First-principles data

According to r²SCAN, ordered Mg0.5Zn0.5O (#164) (under uniaxial strain of +1% in the [0001] direction) has an a-axis lattice constant of 2.989 angstrom, a unit cell dimension c of 14.83 angstrom, a density ρ of 5.282 g cm⁻³, an average nearest-neighbor distance of 2.116 angstrom, a shortest center-to-vertex distance in the O coordination polyhedron of 2.097 angstrom and a d_max from O to its first coordination shell of 2.145 angstrom.
According to PBEsol+DMFT, MgCrO2 (#123) (remark: not the ground state) has a calculated band gap of 0.9 eV.